DFT results

- RuB (P-6m2), Pb substituting for Ru, 1 in 18: r²SCAN+SOC ΔE_sub 6.30 eV
- tetragonal ordered Cd0.5Hg0.5Se0.5Te0.5 (P-4m2, no. 115), substitutional As on the Te site (As_Te) (next to 4 Hg), 1 out of 8: SOGGA11 ΔE_sub 1.52 eV
- orthorhombic Sc3InAl2N6 (Pmmm, no. 47), substitutional Si on the Al site (Si_Al), 1 out of 8: HSE06 (remark: doubtful: it includes the strain energy of another functional's geometry) ΔE_sub 2.30 eV
- Y2Pt3CuGe4 (C222), Ir substituting for Pt (4-fold site), 1 in 9: PET-OMat-S (machine-learned potential) ΔE_sub 0.53 eV
- monoclinic ordered ZnSnP0.5As1.5 (C2, no. 5), substitutional Si on the P site (Si_P), 1 out of 4: PET-MAD-S 1.6+D3(BJ) (machine-learned potential) ΔE_sub 1.36 eV
- tetragonal LaCoGa6 (P4/mmm, no. 123), substitutional In on the Ga site (In_Ga) (next to 2 Co and 3 Ga), 1 out of 24: PET-OMAD-S (machine-learned potential) ΔE_sub 0.32 eV
- WC-type WN, substitutional Co on the W site (Co_W), 1 out of 18: PET-OMat-S (machine-learned potential) ΔE_sub -0.61 eV
- rhombohedral Na3Sn2F6Cl (R-3c, no. 167), substitutional Pb on the Sn site (Pb_Sn), 1 out of 4: SevenNet-0 (machine-learned potential) ΔE_sub 0.04 eV
- triclinic SeS2 (P1, no. 1), substitutional Te on the Se site (Te_Se) (site 1 of 2), 1 out of 12: HSE06+D3(BJ) (remark: doubtful: it includes the strain energy of another functional's geometry) ΔE_sub 0.02 eV
- monoclinic ordered Hf0.5Ti0.5GeO4 (Pm, no. 6), substitutional N on the O site (N_O) (site 7 of 8), 1 out of 32: PBEsol ΔE_sub 4.54 eV
- rhombohedral K4Au7Ge2 (R-3m, no. 166), substitutional Ga on the Ge site (Ga_Ge), 1 out of 4: LDA (remark: doubtful: it includes the strain energy of another functional's geometry) ΔE_sub 0.15 eV
- Rh4SiP (R-3m), As substituting for P, 1 in 4: r2SCAN ΔE_sub 1.08 eV
- tetragonal PdCr2Te4 (I41/amd, no. 141), substitutional Ti on the Cr site (Ti_Cr), 1 out of 8: BLYP (remark: doubtful: it includes the strain energy of another functional's geometry) ΔE_sub -1.25 eV
- beta-InSe (P63/mmc), Sn substituting for Se, 1 in 16: r²SCAN+D3(BJ) (remark: doubtful) ΔE_sub 3.06 eV
- cubic Rh3Bi2S2 (I213, no. 199), substitutional P on the S site (P_S), 1 out of 8: HSE06 (remark: doubtful: the cells may differ in a second way, such as a distortion that only some of them made, so their differences needn't come from the stated change) ΔE_sub 0.18 eV
- TmAuSn (F-43m), Zr substituting for Tm, 1 in 8: PBEsol ΔE_sub 0.26 eV